DFT results

gaseous Ca(OH)⁻, anion of: hydroxocalcium / ωB97M-V//ωB97X-D3(BJ) / ground-state spin multiplicity 1
bare C54-TiSi2(001), HfCl4 adsorbed on a full inhibitor layer of (dimethylamino)trimethylsilane (bound by SiMe3(NMe2) → SiC3H9* + C2H6N*; 1.3 per nm²), 1.57 nm² cell, gas at 10 Pa / transition-state theory on rev-vdW-DF2//r²SCAN+rVV10 (remark: not checked against measurements; it binds more strongly between the inhibitors; the slab has a lower form; with estimated vibrations) / log10 of the equilibrium fractional coverage by the intact molecule, ignoring reactions (250 °C) -9.2